Tb3MnBi5 in P63/mcm
functional: DFT (PBE)
ΔHf: -0.46 eV atom⁻¹

BaC8 in Fddd, orthorhombic
functional: rVV10
remark: doubtful: it includes the strain energy of another functional's geometry
ΔHf: -0.19 eV atom⁻¹